DFT results

Q: What does r2SCAN meta-GGA give for rhombohedral Ni4GeS4Se [R3m, rhombohedral]?
A: The density is 5.946 g/cm^3, the mean nearest-neighbor separation is 2.401 Å, the lattice constant a is 3.444 Å, the lattice constant c is 41.98 Å and the Ni-site bond length averaged over the 6 nearest neighbours is 2.389 Å.

Q: What does r2SCAN+D3(BJ) give for hexagonal RbAs4N3O6 [P6/mmm, hexagonal]?
A: The density is 3.829 g/cm^3, the mean nearest-neighbor separation is 1.761 Å, the lattice constant a is 5.239 Å, the lattice constant c is 9.546 Å and the Rb-site bond length averaged over the 12 nearest neighbours is 3.111 Å.

Q: What does r2SCAN meta-GGA give for orthorhombic ordered CdSe0.625S0.125Te0.25 [F222, orthorhombic]?
A: The density is 6.819 g/cm^3, the mean nearest-neighbor separation is 2.816 Å, the lattice constant a is 8.172 Å, the unit-cell edge length b is 11.52 Å, the lattice constant c is 16.36 Å and the Cd-site bond length averaged over the 6 nearest neighbours is 2.889 Å.

Task: estimate the rVV10 result for monoclinic C2H6Zn [P21/c, monoclinic].
Answer: density 1.838 g/cm^3, mean nearest-neighbor separation 1.194 Å, lattice constant a 7.016 Å, unit-cell edge length b 7.417 Å, lattice constant c 7.642 Å and conventional unit cell angle β 119.8 degrees

Task: estimate the HSE06+D3 result for monoclinic C5H8S3 [C2/c, monoclinic].
Answer: density 1.403 g/cm^3, mean nearest-neighbor separation 1.238 Å, lattice constant a 11.61 Å, unit-cell edge length b 7.744 Å, lattice constant c 9.099 Å and conventional unit cell angle β 108.0 degrees

Q: What does HSE06 hybrid DFT give for SnCd2ZnSe4 [P1]?
A: The density is 5.424 g/cm^3, the mean nearest-neighbor separation is 2.578 Å, the lattice constant a is 7.305 Å, the unit-cell edge length b is 8.419 Å, the lattice constant c is 8.575 Å and the Sn-site bond length averaged over the 4 nearest neighbours is 2.863 Å.

Task: estimate the r2SCAN meta-GGA result for tetragonal Au-Pb compound Au4Pb [I4/mmm, tetragonal].
Answer: density 13.65 g/cm^3, mean nearest-neighbor separation 2.756 Å, lattice constant a 6.857 Å and Pb-site bond length averaged over the 8 nearest neighbours 3.059 Å

Task: estimate the r2SCAN meta-GGA result for rhombohedral PbHg4SSe4 [R3m, rhombohedral].
Answer: density 9.306 g/cm^3, mean nearest-neighbor separation 2.863 Å, lattice constant a 4.095 Å, lattice constant c 50.04 Å and Hg-site bond length averaged over the 6 nearest neighbours 2.868 Å

Q: What does r2SCAN meta-GGA give for tetragonal Fe-Ta-Ga compound FeTa2Ga2 [P4/mbm, tetragonal]?
A: The density is 11.97 g/cm^3, the mean nearest-neighbor separation is 2.493 Å, the lattice constant a is 6.463 Å, the lattice constant c is 3.702 Å and the Ta-site bond length averaged over the 6 nearest neighbours is 2.669 Å.

Task: estimate the HSE06+D3 result for monoclinic C5H10N2Te2 [C2/c, monoclinic].
Answer: density 2.807 g/cm^3, mean nearest-neighbor separation 1.242 Å, lattice constant a 10.66 Å, unit-cell edge length b 9.984 Å, lattice constant c 7.852 Å and conventional unit cell angle β 90.43 degrees

Task: estimate the r2SCAN+rVV10 result for trigonal Hf2WS5Te [P3m1, trigonal].
Answer: density 6.977 g/cm^3, mean nearest-neighbor separation 2.535 Å, lattice constant a 3.549 Å, lattice constant c 18.08 Å and W-site bond length averaged over the 6 nearest neighbours 2.470 Å

Task: estimate the r2SCAN meta-GGA result for orthorhombic Ta-Ir compound TaIr [Cmcm, orthorhombic].
Answer: density 18.89 g/cm^3, mean nearest-neighbor separation 2.617 Å, lattice constant a 2.960 Å, unit-cell edge length b 10.09 Å, lattice constant c 4.393 Å and Ir-site bond length averaged over the 11 nearest neighbours 2.802 Å

Task: estimate the r2SCAN meta-GGA result for Sc2RuAu [Pm-3m].
Answer: density 9.055 g/cm^3, mean nearest-neighbor separation 2.800 Å and lattice constant a 6.578 Å

Task: estimate the r2SCAN meta-GGA result for rhombohedral AgIn2Br7 (silver indium bromide) [R-3m, rhombohedral].
Answer: density 5.051 g/cm^3, mean nearest-neighbor separation 2.735 Å, lattice constant a 5.290 Å, lattice constant c 36.50 Å and average distance from the Br site to the atoms in its nearest-neighbour shell 3.247 Å

Q: What does DFT (PBEsol) give for cubic Cr-Ir-Co-Sn compound CrIrCoSn [F-43m, cubic]?
A: The density is 12.29 g/cm^3, the mean nearest-neighbor separation is 2.646 Å, the lattice constant a is 6.110 Å and the Cr-site bond length averaged over the 8 nearest neighbours is 2.646 Å.

Task: estimate the DFT (PBEsol) result for tetragonal Co-Pt-Pd compound Co2PtPd [P4/mmm, tetragonal] (spins alternating (100) planes).
Answer: density 13.66 g/cm^3 and mean nearest-neighbor separation 2.599 Å

Q: What does r2SCAN meta-GGA give for monoclinic Pd-Au-Ni-Sn compound Pd4AuNiSn4 [Pm, monoclinic]?
A: The density is 10.28 g/cm^3, the mean nearest-neighbor separation is 2.648 Å, the lattice constant a is 5.475 Å, the unit-cell edge length b is 4.344 Å, the lattice constant c is 7.871 Å and the conventional unit cell angle β is 93.64 degrees.

Q: What does r2SCAN meta-GGA give for tetragonal Zr-Ti-Mo-Pd compound ZrTiMoPd [P4mm, tetragonal]?
A: The density is 8.280 g/cm^3, the mean nearest-neighbor separation is 2.774 Å, the lattice constant a is 3.265 Å, the lattice constant c is 6.423 Å and the Zr-site bond length averaged over the 14 nearest neighbours is 3.025 Å.

Task: estimate the r2SCAN meta-GGA result for trigonal Li2SnP2 (lithium tin phosphide) [P-3m1, trigonal].
Answer: density 3.633 g/cm^3, mean nearest-neighbor separation 2.538 Å, lattice constant a 3.930 Å, lattice constant c 6.649 Å and Li-site bond length averaged over the 7 nearest neighbours 2.627 Å

Task: estimate the r2SCAN meta-GGA result for Mo4GeC2As [P-6m2].
Answer: density 8.637 g/cm^3, mean nearest-neighbor separation 2.272 Å, lattice constant a 3.181 Å, lattice constant c 12.18 Å and Mo-site bond length averaged over the 3 nearest neighbours 2.135 Å

Task: estimate the DFT (PBEsol) result for monoclinic Au2HgSiS3Se [Cm, monoclinic].
Answer: density 7.464 g/cm^3, mean nearest-neighbor separation 2.269 Å and conventional unit cell angle β 126.6 degrees

Task: estimate the r2SCAN meta-GGA result for rhombohedral TaB2 (tantalum boride) [R-3m, rhombohedral].
Answer: density 11.48 g/cm^3, mean nearest-neighbor separation 1.957 Å, lattice constant a 3.048 Å, lattice constant c 21.85 Å and Ta-site bond length averaged over the 10 nearest neighbours 2.412 Å
In experiments on TaB2 (AlB2 type, P6/mmm), the density is 12.6 g/cm³ (X-ray density).

Q: What does DFT (PBEsol) give for perovskite TlMnF3 (-2% uniaxial strain along [001])?
A: The density is 7.106 g/cm^3, the mean nearest-neighbor separation is 2.262 Å, the shortest Tl–neighbor distance in the first coordination shell is 2.955 Å, the largest Tl–ligand distance in the first coordination shell is 2.994 Å and the average transverse strain is 0.660 %.
Experimentally, unstrained TlMnF3 (cubic perovskite, Pm-3m) has a density of 6.79 g/cm³.

Q: What does HSE06 hybrid DFT give for triclinic Ge2Bi2Te5 [P1, triclinic] (P1 order with 44% unlike pairs)?
A: The density is 6.741 g/cm^3, the mean nearest-neighbor separation is 2.862 Å, the lattice constant a is 7.541 Å, the unit-cell edge length b is 7.604 Å and the lattice constant c is 11.50 Å.
Experimentally, Ge2Bi2Te5 (trigonal, P-3m1) has a density of 7.28 g/cm³ (87 K, calculated from lattice parameters).

Task: estimate the r2SCAN meta-GGA result for triclinic CuTaVO6 (copper tantalum vanadium oxide) [P-1, triclinic] (P-1 order with 33% unlike pairs) (remark: not the ground state).
Answer: density 6.165 g/cm^3, mean nearest-neighbor separation 1.802 Å, lattice constant a 5.188 Å, unit-cell edge length b 6.538 Å and lattice constant c 7.126 Å

Q: What does r2SCAN meta-GGA give for tetragonal Ag-Pd-Zn compound AgPd2Zn [P4/mmm, tetragonal] (started as Cmmm)?
A: The density is 10.63 g/cm^3, the mean nearest-neighbor separation is 2.695 Å, the lattice constant a is 4.397 Å, the lattice constant c is 3.119 Å and the minimum Pd–neighbor distance d_min is 2.695 Å.

Task: estimate the r2SCAN meta-GGA result for tetragonal Au-Al compound Au3Al [I4/mmm, tetragonal].
Answer: density 15.35 g/cm^3, mean nearest-neighbor separation 2.841 Å, lattice constant a 4.018 Å, lattice constant c 8.281 Å and Au-site bond length averaged over the 12 nearest neighbours 2.870 Å

Task: estimate the DFT (PBEsol) result for orthorhombic SeO2 [Fdd2, orthorhombic].
Answer: density 4.417 g/cm^3, mean nearest-neighbor separation 1.720 Å, lattice constant a 7.820 Å, unit-cell edge length b 9.926 Å, lattice constant c 4.300 Å and Se-site bond length averaged over the 4 nearest neighbours 1.894 Å
As measured, SeO2 (selenolite, tetragonal, P42/mbc) has a density of 4.161 g/cm³ (299 K, X-ray diffraction).

Task: estimate the r2SCAN meta-GGA result for monoclinic MoCo2IrSi5 (molybdenum cobalt iridium silicide) [Cm, monoclinic].
Answer: density 7.219 g/cm^3, mean nearest-neighbor separation 2.346 Å, lattice constant a 13.03 Å, unit-cell edge length b 3.785 Å, lattice constant c 5.591 Å and conventional unit cell angle β 114.2 degrees

Q: What does r2SCAN meta-GGA give for LaAg5Se4 [C2/m]?
A: The density is 6.718 g/cm^3, the mean nearest-neighbor separation is 2.687 Å, the lattice constant a is 8.638 Å, the unit-cell edge length b is 14.39 Å, the lattice constant c is 4.402 Å and the conventional unit cell angle β is 116.1 degrees.

Task: estimate the r2SCAN meta-GGA result for tetragonal Ca2Ir4GaSi3 (calcium iridium gallium silicide) [P-4m2, tetragonal].
Answer: density 9.812 g/cm^3, mean nearest-neighbor separation 2.558 Å, lattice constant a 4.127 Å, lattice constant c 9.968 Å and Ga-site bond length averaged over the 4 nearest neighbours 2.467 Å

Task: estimate the HSE06 hybrid DFT result for BaLi4As2 [R-3m].
Answer: density 3.656 g/cm^3, mean nearest-neighbor separation 2.713 Å, lattice constant a 4.455 Å, lattice constant c 24.96 Å and As-site bond length averaged over the 7 nearest neighbours 2.697 Å